We ran r2SCAN with spin-orbit coupling on Li<sub>2</sub>AgSb [F-43m, #216] and found that its r2SCAN spin splitting at the conduction band minimum is 0.000 meV, its VB-edge spin splitting Δ<sub>v</sub> from r2SCAN is 1 meV, its r²SCAN valence-band split-off gap Δ<sub>so</sub> is 0.520 eV, its CBM k-linear spin-splitting strength (r2SCAN+SOC) is 0.00 eV Å and its valley splitting Δ<sub>v</sub> of the valence band edge at the r²SCAN level is 0.000 meV. We ran r2SCAN with spin-orbit coupling on CuZnTeI [I2<sub>1</sub>2<sub>1</sub>2<sub>1</sub>, #24] and found that its r2SCAN spin splitting at the conduction band minimum is 0.000 meV, its single-axis spin fraction at the valence band edge in r²SCAN is 97 %, its VB-edge spin splitting Δ<sub>v</sub> from r2SCAN is 4 meV, its r²SCAN valence-band split-off gap Δ<sub>so</sub> is 0.418 eV and its CBM k-linear spin-splitting strength (r2SCAN+SOC) is 0.03 eV Å. When Rb<sub>3</sub>HfBiS<sub>2</sub> [Imm2, #44] is calculated with r2SCAN with spin-orbit coupling, the r2SCAN spin splitting at the conduction band minimum is 223 meV, the single-axis spin fraction at the valence band edge in r²SCAN is 100 %, the VB-edge spin splitting Δ<sub>v</sub> from r2SCAN is 4 meV, the r2SCAN Rashba coefficient α<sub>R</sub> at the valence band maximum is 0.16 eV Å and the valley splitting Δ<sub>v</sub> of the valence band edge at the r²SCAN level is 0.000 meV. We ran r2SCAN with spin-orbit coupling on stannite Cu2HgGeS4 [I-42m] and found that its r2SCAN spin splitting at the conduction band minimum is 0.000 meV, its Rashba parameter at the conduction band minimum (r2SCAN) is 0.09 eV Å, its fraction of the CBM spin texture along a single axis (r2SCAN) is 50 %, its overall single-axis fraction of the CBM spin texture (r2SCAN) is 50 % and its valley splitting Δ<sub>v</sub> of the valence band edge at the r²SCAN level is 0.000 meV. We ran r2SCAN with spin-orbit coupling on Lu<sub>2</sub>H<sub>2</sub>SeI<sub>2</sub> [Imm2, #44] and found that its r2SCAN spin splitting at the conduction band minimum is 101 meV, its single-axis spin fraction at the valence band edge in r²SCAN is 95 %, its VB-edge spin splitting Δ<sub>v</sub> from r2SCAN is 5 meV, its r2SCAN Rashba coefficient α<sub>R</sub> at the valence band maximum is 0.14 eV Å and its valley splitting Δ<sub>v</sub> of the valence band edge at the r²SCAN level is 0.000 meV. We ran r2SCAN with spin-orbit coupling on TlSbSe<sub>2</sub> [P2<sub>1</sub>/m, #11] and found that its r2SCAN spin splitting at the conduction band minimum is 0.000 meV, its VB-edge spin splitting Δ<sub>v</sub> from r2SCAN is 0.000 meV, its Rashba parameter at the conduction band minimum (r2SCAN) is 0.00 eV Å, its r2SCAN Rashba coefficient α<sub>R</sub> at the valence band maximum is 0.00 eV Å and its valley splitting Δ<sub>v</sub> of the valence band edge at the r²SCAN level is 0.000 meV. We ran r2SCAN with spin-orbit coupling on Cs<sub>2</sub>PbSe<sub>2</sub> [Ibam, #72] and found that its r2SCAN spin splitting at the conduction band minimum is 0.000 meV, its VB-edge spin splitting Δ<sub>v</sub> from r2SCAN is 0.000 meV, its Rashba parameter at the conduction band minimum (r2SCAN) is 0.00 eV Å, its r2SCAN Rashba coefficient α<sub>R</sub> at the valence band maximum is 0.00 eV Å and its valley splitting Δ<sub>v</sub> of the valence band edge at the r²SCAN level is 0.000 meV.